Simulation summary

Calculations on the surface reaction Ir(CH2CHCH2)(CO)3(ads) + H(ads) → Ir(CO)3(ads) + CH3CHCH2(ads) on Ir(211) bearing 5.5 preadsorbed H per nm² (supercell area of 1.82 nm²) with optB88-vdW//rev-vdW-DF2 (remark: the same calculation in rev-vdW-DF2 missed its lab check on clean surfaces' barriers; an adsorbed state may be short-lived; it may split as it lands; only an estimate, as no saddle converged) yield an activation energy Ea (reference: reactants adsorbed separately) of 0.59 eV. Calculations on the HfNBr2 + H → HfNBr + HBr reaction with all species adsorbed on Hf/N-terminated HfN(100) with rev-vdW-DF2 (remark: this method missed its lab check; freeing the products takes more than this barrier; a much lower path may exist; the path's real top is probably higher; only an estimate, as no saddle converged; a reactant or product has no intact minimum) yield an activation energy Ea (reference: reactants adsorbed separately) of 3.10 eV.